Simulation summary

Within r2SCAN+rVV10, the reaction P-O + HBr → P-Br + H-O of one molecule with one P-O bond in B/P co-doped amorphous silica (3 B and 2 P per 14 Si, Si$_{28}$B$_6$P$_4$O$_{75}$ supercell) (product structure for a typical bond of length 1.56 Å, where the P under attack has 4 O neighbors and the departing O has 1 P and 1 Si, at 143° to the bond) (remark: the glass is a bond-switching model; other bonds change too) is found to have a Bader effective charge of the P being attacked of 3.35 e, a Bader charge on the leaving O atom of -1.48 e, a Bader charge on the Br atom of the molecule of -0.32 e and a transferred-H Bader charge of 0.64 e.